DFT results

Task: estimate the HSE06 result for orthorhombic Cs₂HIRb₂Te (Imm2).
Answer: formation enthalpy -1.02 eV per atom

Task: estimate the LDA result for rhombohedral ordered HgS₀.₇₅Se₀.₁₂₅Te₀.₁₂₅ (R3m) (in the unit cell of Cd₈S₆SeTe).
Answer: calculated energy gap 0.00 eV

Task: estimate the LDA (VWN) result for MoTiSe2Te2 (P2/m).
Answer: average DOS within approximately ±0.2 eV of the Fermi level 0.779 states/eV per atom

Task: estimate the HSE06 result for NaTlTe2 (P-4m2) (on the lattice of NaInTe2).
Answer: calculated energy gap 0.76 eV

Q: What does r2SCAN+D3(BJ) give for hexagonal SSeW (P6̄m2) (+2.4% shear, axes [11̄00] and [0001])?
A: The elastic strain energy is 0.585 meV per atom and the tangential stress is 0.398 GPa.

Task: estimate the MACE-MPA-0 (machine-learned potential) result for monoclinic Cd₂CsKOSe₂ (Cm).
Answer: formation enthalpy -1.05 eV per atom

Q: What does r2SCAN give for NaSrSb (F-43m)?
A: The lattice thermal conductivity at 300 K, averaged over x, y and z is 2.758 W/(m K) and the average lattice thermal conductivity of the isotopically pure crystal at 300 K is 2.766 W/(m K).

Q: What does PBEsol give for orthorhombic Co-Pd-Ni compound CoPdNi₄ (Cmmm)?
A: The softest optical mode frequency at q = 0 (negative if unstable) is 156.8 1/cm.

Task: estimate the LDA result for trigonal ordered Mg₀.₅Zn₀.₅S₀.₂₅Se₀.₇₅ (P3m1) (uniaxial ε_[112̄0] = +2%, ε_⊥ = 0).
Answer: calculated energy gap 1.28 eV

Q: What does PBEsol give for hexagonal AsCTiW (P6₃mc)?
A: The average DOS within approximately ±0.2 eV of the Fermi level is 0.439 states/eV per atom, the VRH shear modulus G is 124.1 GPa, the Hill-averaged Young's modulus is 312.4 GPa, the second-order elastic constant C11 is 347.7 GPa, the second-order elastic constant C12 is 110.7 GPa and the second-order elastic constant C13 is 175.6 GPa.

Q: What does HSE12 give for SiC (P-6m2) (-2% uniaxial strain along [0001])?
A: The calculated energy gap is 2.77 eV.
Experiment gives unstrained SiC (4H, P63mc) a band gap of 3.26 eV (below 5 K).

Task: estimate the PET-MAD-S 1.6 (machine-learned potential) result for V4Ga2CN (P-3m1).
Answer: V/N 11.6 Å³/atom

Task: estimate the SevenNet-l3i5 (machine-learned potential) result for BeMg2CdTe4 (P-42m).
Answer: V/N 31.9 Å³/atom

Q: What does r2SCANh give for trigonal Ge₂O₆Ti (P3̄1m)?
A: The calculated energy gap is 3.42 eV.

Task: estimate the PET-OMat-S+D3(BJ) (machine-learned potential) result for trigonal C₆Si₅Sn (P3m1) (-2.4% (0001) biaxial strain).
Answer: lattice thermal conductivity at 300 K, averaged over x, y and z 174.7 W/(m K), lattice thermal conductivity perpendicular to the c axis at 300 K 223.0 W/(m K), c-axis lattice thermal conductivity at 300 K 78.19 W/(m K) and average lattice thermal conductivity of the isotopically pure crystal at 300 K 215.5 W/(m K)

Task: estimate the PBEsol result for tetragonal lanthanum rhodium phosphide LaRh₂P₂ (I4/mmm).
Answer: bulk modulus 105 GPa

Task: estimate the PBEsol result for orthorhombic ordered Mg₀.₅Cd₀.₅Se₀.₅S₀.₅ (Pmm2) (remark: doubtful).
Answer: average electronic part of the relative permittivity 8.045 and static refractive index n(0) averaged over directions 2.836

Task: estimate the r2SCAN+D3(BJ) result for monoclinic ordered In₀.₇₅Al₀.₂₅P₀.₇₅As₀.₂₅ (Cm).
Answer: V/N 24.6 Å³/atom

Task: estimate the HSE06 result for tetragonal ordered Rb₂S₀.₅Se₀.₅ (P4/mmm).
Answer: softest optical mode frequency at q = 0 (negative if unstable) 45.83 1/cm

Q: What does HSE06 give for tetragonal Ca-Mg-In-Zn compound CaMgInZn₃ (I4/mmm)?
A: The calculated energy gap is 0.00 eV.

Task: estimate the HSEsol result for cubic CN₃TiV₃ (Pm3̄m) (remark: without LO-TO splitting).
Answer: highest optical phonon frequency at Γ 638 1/cm

Q: What does CHGNet 0.3.0 (machine-learned potential) give for wolframite-type NbO₄Sc (P2/c) (+3% (001) biaxial strain)?
A: The V/N is 12.5 Å³/atom.

Task: estimate the PET-OMat-S (machine-learned potential) result for orthorhombic zinc mercury telluride ZnHg₅Te₆ (I222).
Answer: formation enthalpy -0.12 eV per atom

Task: estimate the MACE-MPA-0 (machine-learned potential) result for rhombohedral Nb-W compound NbW₆ (R3̄m).
Answer: bulk modulus 352 GPa

Q: What does rVV10 give for InSnCrF6 (P3)?
A: The total magnetic moment per atom is 0.33 μB/atom.

Q: What does LDA give for cubic magnesium titanium oxide Mg₆TiO₈ (Fm3̄m) (-0.75% [001] uniaxial strain)?
A: The elastic strain energy is 0.392 meV per atom and the axial stress under uniaxial loading (tensile positive) is -1.764 GPa.

Q: What does PBEsol give for orthorhombic Nb-Ru compound NbRu₃ (Pmm2)?
A: The V/N is 14.3 Å³/atom.

Q: What does r2SCAN give for tetragonal V-Ru-Zn compound VRu₂Zn (P4/mmm)?
A: The calculated energy gap is 0.00 eV.

Task: estimate the r2SCAN result for rhombohedral B₂CaHfO₆ (R3̄c) (-3.6% (0001) biaxial strain).
Answer: static dielectric constant 11.0

Q: What does HSE12s give for trigonal ordered Hf₀.₂Zr₀.₈S₀.₆Se₁.₄ (P3m1)?
A: The calculated minimum direct energy gap is 1.685 eV.

Task: estimate the HSE06 result for La2Pd3 (Immm).
Answer: V/N 22.6 Å³/atom

Task: estimate the PBEsol result for trigonal magnesium zinc oxide MgZn₂O₃ (P3m1) (remark: without LO-TO splitting).
Answer: highest optical phonon frequency at Γ 582 1/cm